Simulation summary

With r2SCAN with HSE06 band edges, we obtain for the interface between Ir3Zr and HfO2 (remark: a learned potential made the glass; doubtful) a hole injection barrier of 3.49 eV.
Calculations on BaMoO3(111) [Pm-3m] deposited on Bi2Se3(0001) [R-3m] with r2SCAN+rVV10 with HSE06 band edges (remark: this method failed a lab check: a barrier's change between two metals on one substrate) yield a hole injection barrier of 0.980 eV.
Calculations on SbSn on amorphous Al2O3 with r2SCAN with HSE06 band edges (remark: a learned potential made the glass; doubtful) yield a hole injection barrier of 4.11 eV.
With r2SCAN with HSE06 band edges, we obtain for the interface between Sb3Ru and HfO2 (remark: a learned potential made the glass; doubtful) a hole injection barrier of 3.03 eV.
With r2SCAN with HSE06 band edges, we obtain for the interface between AgPt and ZrO2 (remark: a learned potential made the glass; doubtful) a hole injection barrier of 3.41 eV.
Calculations on amorphous Tb2O3 on 4H-SiC with r2SCAN with hybrid band edges (remark: a learned potential made the glass; 4f levels left out) yield a hole barrier height of 2.43 eV.
With r2SCAN with HSE06 band edges, we obtain for the interface between Pb3Zr and Al2O3 (remark: a learned potential made the glass; doubtful) a hole injection barrier of 4.46 eV.
Calculations on the interface between Mo3Ti and Al2O3 with r2SCAN with HSE06 band edges (remark: a learned potential made the glass; doubtful) yield a hole injection barrier of 4.47 eV.
With r2SCAN with hybrid band edges, we obtain for AlO1.09N0.27 deposited on 4H-SiC (remark: a learned potential made the glass) a hole barrier height of 2.19 eV.
Calculations on the interface between AuPt and ZrO2 with r2SCAN with HSE06 band edges (remark: a learned potential made the glass; doubtful) yield a hole injection barrier of 2.93 eV.
Calculations on P6/mmm YB2(11-20) on Pbca PdSe2(001) with r2SCAN+rVV10 with HSE06 band edges (remark: this method failed a lab check: a barrier's change between two metals on one substrate) yield a hole injection barrier of 0.283 eV.
Calculations on the interface between W3Pt and ZrO2 with r2SCAN with HSE06 band edges (remark: a learned potential made the glass; doubtful) yield a hole injection barrier of 3.72 eV.
Calculations on Al0.6Si0.4O1.03N0.44 deposited on 4H-SiC with r2SCAN with hybrid band edges (remark: a learned potential made the glass) yield a hole barrier height of 2.00 eV.
With r2SCAN with HSE06 band edges, we obtain for the interface between CdTi and Al2O3 (remark: a learned potential made the glass; doubtful) a hole injection barrier of 4.66 eV.
With r2SCAN with HSE06 band edges, we obtain for CdHf on amorphous SiO2 (remark: a learned potential made the glass; doubtful) a hole injection barrier of 5.56 eV.
With r2SCAN with HSE06 band edges, we obtain for Be3Co on amorphous ZrO2 (remark: a learned potential made the glass; doubtful) a hole injection barrier of 4.18 eV.
With r2SCAN with HSE06 band edges, we obtain for the interface between Zr3La and Al2O3 (remark: a learned potential made the glass; doubtful) a hole injection barrier of 4.97 eV.
Calculations on the interface between Co and HfSiO4 with r2SCAN with HSE06 band edges (remark: a learned potential made the glass; doubtful) yield a hole injection barrier of 4.31 eV.
Calculations on the interface between Ti3Mo and Al2O3 with r2SCAN with HSE06 band edges (remark: a learned potential made the glass; doubtful) yield a hole injection barrier of 4.52 eV.
Calculations on La0.6Y0.4O1.5 deposited on 4H-SiC with r2SCAN with hybrid band edges (remark: a learned potential made the glass) yield a hole barrier height of 2.12 eV.
Calculations on Ga0.6Si0.4O1.03N0.44 deposited on GaN with r2SCAN with hybrid band edges (remark: a learned potential made the glass) yield a hole barrier height of 0.123 eV.
With r2SCAN with HSE06 band edges, we obtain for the interface between MoPt and HfSiO4 (remark: a learned potential made the glass; doubtful) a hole injection barrier of 4.18 eV.
With r2SCAN with HSE06 band edges, we obtain for Tl3Sn on amorphous Al2O3 (remark: a learned potential made the glass; doubtful) a hole injection barrier of 4.45 eV.
Calculations on the interface between Lu3Au and HfO2 with r2SCAN with HSE06 band edges (remark: a learned potential made the glass; doubtful) yield a hole injection barrier of 4.55 eV.
With r2SCAN with HSE06 band edges, we obtain for the interface between Ir3Sr and HfO2 (remark: a learned potential made the glass; doubtful) a hole injection barrier of 4.28 eV.
Calculations on CoPt(100) [P4/mmm] deposited on Bi2Se3(0001) [R-3m] with r2SCAN+rVV10 with HSE06 band edges (remark: this method failed a lab check: a barrier's change between two metals on one substrate) yield a hole injection barrier of 0.0933 eV.
Calculations on the interface between AuZr and Al2O3 with r2SCAN with HSE06 band edges (remark: a learned potential made the glass; doubtful) yield a hole injection barrier of 4.54 eV.
Calculations on amorphous Ga0.8Ge0.2O1.6 on GaN with r2SCAN with hybrid band edges (remark: a learned potential made the glass) yield a hole barrier height of 1.13 eV.
Calculations on 1L BiOCl in contact with Au(111) with r2SCAN+rVV10 with HSE06 band edges (remark: this method failed a lab check: a barrier's change between two contacts, against spectra) yield a hole injection barrier of 3.40 eV.
With r2SCAN with HSE06 band edges, we obtain for the interface between Zr3Nb and SiO2 (remark: a learned potential made the glass; doubtful) a hole injection barrier of 5.62 eV.
Calculations on LuMo on amorphous HfO2 with r2SCAN with HSE06 band edges (remark: a learned potential made the glass; doubtful) yield a hole injection barrier of 4.46 eV.
With r2SCAN with hybrid band edges, we obtain for amorphous Nb0.7Ge0.3O2.35 on 4H-SiC (remark: a learned potential made the glass) a hole barrier height of 2.45 eV.